First-principles data

According to DFT (r2SCAN), a Ga dangling bond (backed by two Sb and one O) near the interface of Al2O3 on Ga-terminated GaSb(001) (0.2 Å into the GaSb from interface 1, the upper cation-terminated (001) face of GaSb against Al2O3, total charge 0, reaction: Ga• + H2 → Ga-H + H) (remark: one path at one site in one model; the released atom ends up bonded, not free; the products have a lower arrangement; not checked against measurements) has an E$_{TS}$ − E$_{FS}$ of 0.79 eV and a total-energy change from initial to final state of 0.45 eV.
At the hybrid DFT (HSE06) level, tetragonal (P42/nmc) Hf$_{0.5}$Zr$_{0.5}$O$_{2}$ co-doped with 12.5 at.% Sc and 12.5 at.% Nb (cation basis) (zero pressure, one Hf$_{12}$Zr$_{12}$Sc$_{4}$Nb$_{4}$O$_{64}$ SQS) (remark: the same calculation in r2SCAN+rVV10 missed its lab check; the tetragonal cell is distorted, and is tetragonal only on average) shows an average clamped static dielectric constant of 45.7, a minimum principal value of the static relative permittivity tensor at fixed strain of 19.3, a median principal value of the static relative permittivity tensor, constant strain of 42.6 and a largest principal static ε$_{r}$ at constant strain of 75.1.
At the DFT (LDA) level, the AbA/CaC/AcA polytype of 3-layer WSe$_{2}$ (site order: bottom to top, uppercase = anion) (remark: not checked against measurements) shows a mean on-site electrostatic potential of layer 2 with respect to that of layer 1 (layers labeled from the bottom) of 76.4 mV and a mean on-site electrostatic potential of layer 3 with respect to that of layer 2 (layers labeled from the bottom) of -12.2 mV.
At the DFT-PBEsol level, C15 TaV2 [Fd-3m] (r2SCAN structure) shows an areal ballistic conductance for transport normal to the (001) plane of 0.815 ×10¹⁵ S/m², an areal ballistic conductance for transport normal to the (110) plane of 0.836 ×10¹⁵ S/m² and an areal ballistic conductance for transport normal to the (111) plane of 0.830 ×10¹⁵ S/m².
According to ωB97X-D3(BJ), the transition state of the gas-phase reaction Hf(CH3)2Cp2 + cyclo[OSiH2OSiH2OSiH2] → Hf(OSiH2OSiH2OSiH2(cyclo[CHCHCHCHCH]))(CH3)2Cp (singlet path; second reactant: a molecular model of a siloxane ring of three Si; surface modeled: silica) (remark: another of the model's groups binds in the highest saddle, which may lie too low) has an imaginary frequency magnitude of 124 1/cm, an internuclear distance R(Hf–Si) of the additional bond between the two reactant fragments of 2.98 Å, a Mayer bond index of the additional Hf–Si bond joining the two reactants of 0.19, an internuclear distance R(Hf–H) of the additional bond between the two reactant fragments of 2.26 Å, a Mayer bond index of the additional Hf–H bond joining the two reactants of 0.17 and an internuclear distance R(C–Si) of the additional bond between the two reactant fragments of 2.50 Å.
At the harmonic transition-state theory on r2SCAN+rVV10//rev-vdW-DF2 level, the reaction TaCp(CO)* → Ta(Cp)* + CO* on Al-terminated Al3Ta(110) (remark: the same calculation in rev-vdW-DF2 missed its lab check on barriers; a much lower path may exist; an earlier saddle may be higher) shows a log10(k$_{f}$/s⁻¹) at 200 °C of -6.3, a log10(k$_{f}$/s⁻¹) at 300 °C of -2.9, a log10(k$_{f}$/s⁻¹) at 400 °C of -0.4 and a log10 k$_{b}$ (s⁻¹ per site, unit coverages) at 300 °C of 6.8.
According to DFT (r2SCAN), ruthenium on the germanium site in zinc-blende Ge$_{0.5}$Si$_{0.5}$ has a distance between Ru and its nearest neighbor Si in the 0 charge state of 2.32 Å, a displacement of Ru from the lattice site in charge state 0 of 0.05 Å, a distance between Ru and its nearest neighbor Si in the -1 charge state of 2.29 Å and a displacement of Ru from the lattice site in charge state -1 of 0.13 Å.
According to hybrid DFT (HSE06), the gallium-iron pair (Ga$_\text{Si}$–Fe$_\text{i}$) in silicon (Si) (charge +1, spin 2, about Cs symmetry, nucleus: Si with 4 Si at 2.36 to 2.40 Å and 1 Fe at 2.89 Å, 2.89 Å from the atom with the most spin, mean of 2 alike) (remark: the isotropic part lacks core polarization) has a ²⁹Si isotropic hyperfine coupling constant of -5.46 MHz and an axial spin-dipolar term b of the ²⁹Si A-tensor (A∥ = a$_{iso}$ + 2b) of -0.58 MHz.
At the r2SCAN + harmonic transition-state theory level, an O vacancy near the interface of SiO2 on relaxed Si0.25Ge0.75(001) (0.1 Å into the Si0.25Ge0.75 from interface 1, total charge 0, reaction: Si-Si + H2 → Si-H + H-Si) (remark: one path at one site in one model; only H's modes are counted; no tunnelling; not checked against measurements) shows a hydrogen/deuterium rate ratio of the back reaction at 125 °C of 3.1 and a hydrogen/deuterium rate ratio of the back reaction at 400 °C of 2.1.
At the DFT (r2SCAN) level, wurtzite GaN doped with 25% Sc on the cation sites (zero pressure, one Ga$_{36}$Sc$_{12}$N$_{48}$ SQS) shows an a-axis length of 3.273 Å and a c lattice parameter of 5.206 Å.
According to HSE06-D3(BJ)//r2SCAN+rVV10, tetrakis(ethylmethylamido)hafnium adsorbed on a full inhibitor layer of bis(dimethylamino)dimethylsilane (bound by SiMe2(NMe2)2 + H* → SiC4H12N* + C2H7N; 2.1 per nm²) on OH-terminated amorphous SiO$_{2}$ (4.1 OH nm⁻²) (surface cell area 1.45 nm²) (remark: not checked against measurements; one patch of a glass that a learned potential made; the slab has a lower form) has a molecular adsorption energy (negative if bound) of -0.86 eV.
According to DFT (r2SCAN), (111) cleavage through a layer of substitutional Mn on Al sites in aluminum (Al) [Fm$\bar{3}$m, no. 225] (1 Mn per 4 primitive in-plane unit cells (planar density 3.63 × 10¹⁴ cm⁻²), electrically neutral cell, fracture plane between layers initially 2.30 Å apart) has a rigid-body separation energy E$_{sep}$ at a crack opening of 0.25 Å of 0.162 J m-2, a rigid-body separation energy E$_{sep}$ at a crack opening of 0.45 Å of 0.427 J m-2, a rigid-body separation energy E$_{sep}$ at a crack opening of 0.51 Å of 0.514 J m-2, a rigid-body separation energy E$_{sep}$ at a crack opening of 0.65 Å of 0.714 J m-2, a rigid-body separation energy E$_{sep}$ at a crack opening of 0.9 Å of 1.029 J m-2 and a rigid-body separation energy E$_{sep}$ at a crack opening of 1.4 Å of 1.463 J m-2.
At the RPBE//rev-vdW-DF2 level, the reaction CH3CH* + O* → CH3C* + OH* on W(110) shows an activation barrier from reactants adsorbed at infinite separation of 1.20 eV.
According to DFT (r2SCAN), an In atom (bonded to 5 O; 2.95 Å from the defect) at an O vacancy (charge +2; the missing O was bonded to 4 In; nearest metals In at 2.2 Å, In at 2.5 Å, In at 2.9 Å, In at 3.0 Å and In at 3.6 Å) in amorphous In2O3 (remark: not checked against measurements; a learned potential made the glass; without the cell's charged background, about 0.2 eV higher per unit of positive charge; with the core hole its sign may differ) has an In 1s XPS binding energy shift (initial-state approximation) referenced to the mean of all In sites in the defect-free film of 0.15 eV and an initial-state contribution to the In 1s binding energy shift, referenced to the same atom with no defect present of 0.25 eV.
According to HSE06-D3(BJ)//r2SCAN+rVV10, HfCl4 adsorbed on a full inhibitor layer of iodoethane (bound by EtI → C2H5* + I*; 1.7 per nm²), less one molecule per cell, on OH-terminated amorphous HfO$_{2}$ (6.7 OH nm⁻²) (surface cell area 1.19 nm²) (remark: not checked against measurements; includes a rearrangement of the surface; one patch of a glass that a learned potential made) has a molecular adsorption energy (negative if bound) of -2.72 eV.
According to RPBE, off-center C on Al's site in Zr4Al3 [P6/mmm] (remark: not checked against measurements) has a relative formation energy of C (most stable site = 0) under extreme Zr-rich conditions, at which a native defect forms at no energy cost of 0.76 eV, a relative formation energy of C (most stable site = 0) under extreme Al-rich conditions, at which a native defect forms at no energy cost of 2.35 eV and a formation energy above that of the most favorable C site, for chemical potentials at the middle of their allowed range of 1.56 eV.
According to DFT (r2SCAN), wurtzite Al$_{0.75}$Sc$_{0.25}$N with 4.17% Zn and 4.17% Hf on the cation sublattice (zero pressure, one Al$_{32}$Sc$_{12}$Hf$_{2}$Zn$_{2}$N$_{48}$ SQS) has a low-frequency dielectric constant for E ⊥ c, clamped cell of 9.46 and a low-frequency dielectric constant for E ∥ c, clamped cell of 12.71.
According to HSE06-D3//r2SCAN+rVV10, C$_{2}$H$_{2}$ adsorbed on hydroxylated anatase TiO$_{2}$(001) with 4.7 × 10¹⁴ terminal OH per cm² (molecular adsorbate, areal density 0.78 nm⁻²) (remark: not checked against measurements; the real surface's reconstruction is left out) has an adsorption energy (negative if bound) of -0.38 eV.
At the r2SCAN+rVV10 level, one CO2 molecule on free-standing monolayer h-BN with a triangular nine-atom hole (six B and three N) whose 9 rim atoms each carry one H (remark: r2SCAN+rVV10 missed its lab check on the few such cases measured; only a gas that has settled in a well meets a barrier) shows a ΔE$_{TS}$ for permeation (vs. free gas) of -0.10 eV.
At the scalar-relativistic r2SCAN level, the Cl + Cu system (two neutral atoms in free space) (lowest-energy spin-unrestricted solution found) shows an expectation value of S² at a separation of 1.1 Å of 0.00, an expectation value of S² at a separation of 1.2 Å of 0.00, an expectation value of S² at a separation of 1.3 Å of 0.00, an expectation value of S² at a separation of 1.4 Å of 0.00, an expectation value of S² at a separation of 1.5 Å of 0.00 and an expectation value of S² at a separation of 1.6 Å of 0.00.
At the HSE06 ΔSCF on r2SCAN geometries level, a beryllium–oxygen divacancy (V$_\text{Be}$–V$_\text{O}$) in wurtzite beryllium oxide (charge -2, atom: Be with 3 O at 1.69 to 1.71 Å, 1.5 Å from the defect) (remark: such values missed their lab check, which had only other elements) shows a change in beryllium 1s binding energy from its perfect-crystal value of -1.96 eV.
At the DFT-PBEsol level, Cl on O's site in a stack of monoclinic HfO2(001) between TaC(001) electrodes (2.3 Å from the electrode's outer plane at interface 1, at a site bonded to 2 Hf + 1 Ta, 7.5×10¹³ per cm²) (remark: one site in one model; another form of the defect shifts it differently; includes a wider rearrangement of the stack; only its sign was checked against measurements) shows a shift in electron barrier height (positive if the EWF increases) of 0.35 eV.
According to RPBE on rescaled r2SCAN geometries, the Ti_Ir + C_i defect complex in iridium (Ir) [Fm$\bar{3}$m, no. 225] (supercell of 108 sites, pair distance 4.31 Å, 1 shared host neighbour, C with 6 neighbouring Ir) (remark: not checked against measurements; the interaction reaches far, so further shells and periodic images may matter) has a binding energy E$_{b}$ (positive values indicate an attractive interaction) of 0.093 eV.
At the r2SCAN+rVV10 level, polar orthorhombic (Pca21) Hf$_{0.5}$Zr$_{0.5}$O$_{2}$ with Ti on 6.25% of the cation sites (zero stress, single Hf$_{15}$Zr$_{15}$Ti$_{2}$O$_{64}$ SQS, homogeneous polarization switching via Pbcm, O ions crossing the cation planes) shows a transition-state cell volume normalized per cation site of 32.41 Å^3 and a theoretical band gap (at the transition state) of 3.54 eV.